First-principles data

adsorbed HCHO → adsorbed HCO + adsorbed H on Ru(0001) bearing 1.9 adsorbed chd per nm², 1.59 nm² cell, chd: 1,3-cyclohexadiene by optB88-vdW//rev-vdW-DF2 (remark: the same calculation in rev-vdW-DF2 missed its lab check on clean surfaces' barriers; any barrier to entering the layer is left out) → transition-state energy relative to the gas-phase reactant -1.30 eV
bond-breaking step MoO₂Br₂* → MoOBr₂* + O* on hydrogen-precovered molybdenum (321), 10.8 H nm⁻², periodic surface cell of 1.11 square nanometres by r²SCAN+rVV10//rev-vdW-DF2 (remark: the same calculation in rev-vdW-DF2 missed its lab check on clean surfaces' barriers; further bonds break past the saddle) → transition-state energy relative to the gas-phase reactant -5.06 eV, transition-state destabilisation relative to the clean surface, both energies referenced to the gas (positive = less stable) 1.90 eV